Calculations on the (112̄0) face of AlB2-type BaGa₂ (13.1 Å thick film) with DFT (r2SCAN) yield an E_surf of 0.88 J/m².

With DFT-LDA, we obtain for the (001) face of orthorhombic Co₂Mn (space group Cmcm, #63) (9.7 Å thick film) (remark: doubtful: it includes the strain energy of another functional's geometry) an E_surf of 3.44 J/m².

With hybrid DFT (HSE06), we obtain for the (110) surface of Pd4CuAl3 (space group P4/mmm) (8.6 Å film) (remark: doubtful: it includes the strain energy of another functional's geometry) an E_surf of 1.33 J/m².

With DFT (PBEsol), we obtain for the (101̄0) face of hexagonal AsMnNb (space group P6̄2m, #189) (5.6 Å thick film) (remark: not the ground state) an E_surf of 2.19 J/m².

Calculations on the (100) surface of LaIr2GeSi (space group I4mm) (12.4 Å film) with hybrid DFT (HSE06) (remark: doubtful: it includes the strain energy of another functional's geometry) yield an E_surf of 1.74 J/m².

Calculations on the (101) surface of Ti3GaN (space group P4/mbm) (13.5 Å film) with DFT (PBEsol) yield an E_surf of 2.49 J/m².

With rigid-ion Morse (force field), we obtain for the (010) face of orthorhombic ordered Mg₀.₂Zn₀.₈O (space group Immm, #71) (6.4 Å thick film) an E_surf of 1.03 J/m².

With DFT (PBEsol), we obtain for the (101) surface of SrNi4Sn2 (space group I4/mcm) (13.7 Å film) an E_surf of 1.32 J/m².

With DFT (PBEsol), we obtain for the (001) face of monoclinic Ni₂Pt₂W (space group C2/m, #12) (8.6 Å thick film) an E_surf of 2.76 J/m².

With r²SCAN+SOC, we obtain for the (100) face of orthorhombic Ir₅Ru (space group Cmmm, #65) (7.6 Å thick film) (remark: doubtful: it includes the strain energy of another functional's geometry) an E_surf of 3.22 J/m².

With hybrid DFT (HSE06), we obtain for the (010) face of monoclinic ordered In₀.₄Al₀.₆P₀.₆As₀.₄ (space group Cm, #8) (6.1 Å thick film) an E_surf of 0.81 J/m².

With DFT-LDA, we obtain for the (010) face of monoclinic Cl₂Cs₂F₄Ti (space group C2/m, #12) (10.3 Å thick film) (remark: doubtful: it includes the strain energy of another functional's geometry) an E_surf of 0.19 J/m².

With DFT (r2SCAN), we obtain for the (110) face of tetragonal RhZn₄Zr₅ (space group P4/mmm, #123) (9.4 Å thick film) an E_surf of 1.78 J/m².

Calculations on the (10-11) surface of AlB2-type TaB2 (space group P6/mmm) (16.6 Å film) with hybrid DFT (HSE06) (remark: doubtful: it includes the strain energy of another functional's geometry) yield an E_surf of 1.61 J/m².

Calculations on the (0001) surface of Ru2IrO6 (space group P-3m1) (8.2 Å film) with DFT (r2SCAN) yield an E_surf of 1.33 J/m².

With PET-OMat-S (machine-learned potential), we obtain for the (001) face of orthorhombic BaMgS₂ (space group Pmmn, #59) (9.4 Å thick film) an E_surf of 0.36 J/m².